1. elpasolite Cs₂NaLaCl₆ in Fm-3m, cubic: PBEsol lowest optical phonon at the zone centre (negative if imaginary) -35.04 cm⁻¹, mean electronic relative permittivity 2.798, long-wavelength refractive index (mean over directions) 1.673, birefringence (extraordinary less ordinary index) 0.000
2. hafnium nitride (HfN) in P6₃/mmc, hexagonal, uniaxially strained by +3.6% along [0001], zero transverse strain: PBE lowest optical phonon at the zone centre (negative if imaginary) 108.8 cm⁻¹
3. NaLiSbNbO₆ in R3, rhombohedral: SevenNet-l3i5+D3(BJ) (machine-learned potential) lowest optical phonon at the zone centre (negative if imaginary) 109.7 cm⁻¹
4. hexagonal HfB₂: PBEsol lowest optical phonon at the zone centre (negative if imaginary) 451.3 cm⁻¹
5. IrAl2 in P4/mmm, +1.5% uniaxial strain along [110]: MACE-MPA-0 (machine-learned potential) lowest optical phonon at the zone centre (negative if imaginary) 158.9 cm⁻¹
6. InBSb₂ in R3m, rhombohedral: PET-MAD-S 1.6 (machine-learned potential) lowest optical phonon at the zone centre (negative if imaginary) 50.66 cm⁻¹
7. ScYN2 in P4/mmm: PBE lowest optical phonon at the zone centre (negative if imaginary) -172.3 cm⁻¹
8. ordered Mg₀.₅Cd₀.₅S₀.₅Se₀.₅ in P3m1, trigonal: r2SCAN lowest optical phonon at the zone centre (negative if imaginary) 59.05 cm⁻¹, mean electronic relative permittivity 4.888, long-wavelength refractive index (mean over directions) 2.211
9. Li₂CaGeO₄ in I-42m, tetragonal, (001)-plane biaxial strain: -1.5%, cell clamped out of plane: PBEsol lowest optical phonon at the zone centre (negative if imaginary) 197.1 cm⁻¹, mean electronic relative permittivity 3.384
10. ScInN2 in P-4m2: SCAN lowest optical phonon at the zone centre (negative if imaginary) 217.3 cm⁻¹
11. SiZrN₂ in P4/mmm, tetragonal: r2SCAN lowest optical phonon at the zone centre (negative if imaginary) -417.1 cm⁻¹
12. strontium magnesium titanium oxide (SrMgTi₂O₆) in I4mm, tetragonal: MACE-MPA-0 (machine-learned potential) lowest optical phonon at the zone centre (negative if imaginary) -64.01 cm⁻¹
13. cobalt platinum nickel silicide (CoPt₂NiSi₄) in Pm, monoclinic: MACE-MPA-0 (machine-learned potential) lowest optical phonon at the zone centre (negative if imaginary) 67.83 cm⁻¹
14. Cd₃Ag₅ intermetallic in Pm, monoclinic: SevenNet-0 (machine-learned potential) lowest optical phonon at the zone centre (negative if imaginary) 44.65 cm⁻¹
15. Sc2In2AlN5 in Cm: PET-OMat-S+D3(BJ) (machine-learned potential) lowest optical phonon at the zone centre (negative if imaginary) 123.5 cm⁻¹
16. HfNiSi in F-43m: r2SCAN lowest optical phonon at the zone centre (negative if imaginary) 243.2 cm⁻¹
17. ZrSi₅N₈ in Pm, monoclinic: PET-MAD-S 1.6 (machine-learned potential) lowest optical phonon at the zone centre (negative if imaginary) 78.54 cm⁻¹
18. Sr₅OSe₄ in I4/mmm, tetragonal: MACE-MPA-0 (machine-learned potential) lowest optical phonon at the zone centre (negative if imaginary) -132.9 cm⁻¹
19. ordered Cd₀.₆Hg₀.₂Zn₀.₂S in Cm, monoclinic: Stillinger-Weber (force field) lowest optical phonon at the zone centre (negative if imaginary) 64.96 cm⁻¹
20. indium gallium nitride (InGa₂N₃) in C222, orthorhombic: r2SCAN lowest optical phonon at the zone centre (negative if imaginary) 125.2 cm⁻¹
21. In₂GaPAs₂ in Imm2, orthorhombic: SevenNet-0 (machine-learned potential) lowest optical phonon at the zone centre (negative if imaginary) 55.47 cm⁻¹
22. LiNbO3-type LiTaO₃: r2SCAN lowest optical phonon at the zone centre (negative if imaginary) 144.3 cm⁻¹
23. ordered Ga₀.₅In₀.₅P₀.₅Sb₀.₅ in R3m, rhombohedral, uniaxially strained by +0.8% along [0001]: PBEsol lowest optical phonon at the zone centre (negative if imaginary) 47.98 cm⁻¹
24. Ir₃Al intermetallic in Pm-3m, cubic, at the lattice parameters of Ir₃In: MACE-MPA-0 (machine-learned potential) lowest optical phonon at the zone centre (negative if imaginary) 14.11 cm⁻¹